First-principles data

compound; symmetry; method; result
Ti6PdSn; Pm-3; PET-OMAD-S (machine-learned potential); "shear modulus (VRH average) 55.08 GPa; modulus of elasticity (Hill average) 143.8 GPa; C11 208.1 GPa; C12 80.57 GPa; C44 49.94 GPa; isotropic Poisson ratio (VRH) 0.305"
ordered InAs0.4Sb0.6; Imm2; PET-OMat-S (machine-learned potential); "shear modulus (VRH average) 20.87 GPa; modulus of elasticity (Hill average) 53.28 GPa; isotropic Poisson ratio (VRH) 0.277; empirically predicted hardness HV 3.151 GPa; isotropic aggregate VP 3.547 km s⁻¹; transverse wave speed cT in a polycrystalline solid 1.970 km s⁻¹"
K3Cu3Sb2; R-3m; PET-OMAD-S (machine-learned potential); "shear modulus (VRH average) 10.25 GPa; modulus of elasticity (Hill average) 26.54 GPa; C11 35.53 GPa; C12 13.98 GPa; C13 13.56 GPa; C33 41.35 GPa"
ZnMn4S2Te3; R3m; PET-OMat-S (machine-learned potential); "shear modulus (VRH average) 13.66 GPa; modulus of elasticity (Hill average) 36.52 GPa; C11 58.62 GPa; C12 26.80 GPa; C13 23.89 GPa; C33 69.28 GPa"
HgZn3Se2Te2; P3m1; Stillinger-Weber (force field); "shear modulus (VRH average) 22.99 GPa; modulus of elasticity (Hill average) 61.50 GPa; C11 101.4 GPa; C12 51.65 GPa; C13 43.06 GPa; C33 90.82 GPa"
B3N2P; Imm2; PET-MAD-S 1.6 (machine-learned potential); "shear modulus (VRH average) 232.6 GPa; modulus of elasticity (Hill average) 535.6 GPa; isotropic Poisson ratio (VRH) 0.151; empirically predicted hardness HV 35.13 GPa; isotropic aggregate VP 13.14 km s⁻¹; transverse wave speed cT in a polycrystalline solid 8.425 km s⁻¹"
Mn3Fe2; P4/mmm; MEAM (force field); "shear modulus (VRH average) 65.99 GPa; modulus of elasticity (Hill average) 172.7 GPa; C11 197.7 GPa; C12 127.6 GPa; C13 126.3 GPa; C33 198.2 GPa"
Ba2ZrS2Se2; I4/mmm; DFT (PBEsol); "shear modulus (VRH average) 28.56 GPa; modulus of elasticity (Hill average) 73.54 GPa; C11 126.8 GPa; C12 28.69 GPa; C13 26.50 GPa"
CdHg5S4Te2; P3m1; Stillinger-Weber (force field); "shear modulus (VRH average) 19.31 GPa; modulus of elasticity (Hill average) 51.86 GPa; C11 77.84 GPa; C12 41.54 GPa; C13 41.19 GPa; C33 92.68 GPa"
HgZn3S3Se; R3m; Stillinger-Weber (force field); "shear modulus (VRH average) 27.96 GPa; modulus of elasticity (Hill average) 75.32 GPa; C11 123.7 GPa; C12 61.52 GPa; C13 60.41 GPa; C33 127.6 GPa"
Cs2HfCl4Br2; I4/mmm; DFT (PBEsol); "shear modulus (VRH average) 6.01 GPa; modulus of elasticity (Hill average) 15.23 GPa; isotropic Poisson ratio (VRH) 0.266; isotropic aggregate VP 2.105 km s⁻¹; transverse wave speed cT in a polycrystalline solid 1.188 km s⁻¹"
Pb2Ge3; C2/m; PET-OMAD-S (machine-learned potential); "shear modulus (VRH average) 18.46 GPa; modulus of elasticity (Hill average) 48.53 GPa; isotropic Poisson ratio (VRH) 0.314; isotropic aggregate VP 3.095 km s⁻¹; transverse wave speed cT in a polycrystalline solid 1.611 km s⁻¹; Debye temperature from elastic wave velocities 173.7 K"
K2AgOI; P4/mmm; DFT (PBEsol); "shear modulus (VRH average) 17.59 GPa; modulus of elasticity (Hill average) 44.08 GPa; C11 43.58 GPa; C12 8.42 GPa; C13 19.39 GPa"
CdHgBe5S7; R3m; PET-OMAD-S+D3(BJ) (machine-learned potential); "shear modulus (VRH average) 40.33 GPa; modulus of elasticity (Hill average) 104.0 GPa; C11 129.6 GPa; C12 47.48 GPa; C13 49.50 GPa; C33 199.1 GPa"
Cs2Rb2Br3I; Cmmm; DFT (PBEsol); "shear modulus (VRH average) 5.77 GPa; modulus of elasticity (Hill average) 14.97 GPa; maximum zone-centre phonon frequency ω_max of the modelled cell 91.40 cm⁻¹; alloy formation enthalpy from the Cmmm parent compounds Rb4Br3I and Cs4Br3I 5.440 meV per atom; isotropic Poisson ratio (VRH) 0.298; isotropic aggregate VP 2.342 km s⁻¹"
La2AsTe; P4/mmm; PET-OMat-S (machine-learned potential); "shear modulus (VRH average) 30.55 GPa; modulus of elasticity (Hill average) 78.50 GPa; C11 100.1 GPa; C12 64.28 GPa; C13 17.26 GPa; C33 149.5 GPa"